formula & symmetry & method & ΔE_mix vs. Ima2 SnGeN2 and Ima2 SnHfN2 [meV per atom] \\
\hline
Sn2HfGeN4 & Cm & LDA & 0.456 \\